Calculated properties

compound & symmetry & system & functional & remark & ²⁷Al isotropic hyperfine coupling constant [MHz] & ²⁷Al anisotropic hyperfine constant b (A∥ = a + 2b) [MHz] \\
\hline
wurtzite AlN & P63mc & Ru on Al's site, charge -2, spin 3/2, about C3v symmetry, nucleus: Al with 4 N at 1.81 to 1.92 Å, 3.1 Å from the atom with the most spin, mean of 6 alike & HSE06 & the isotropic part lacks core polarization & -0.85 & 0.58 \\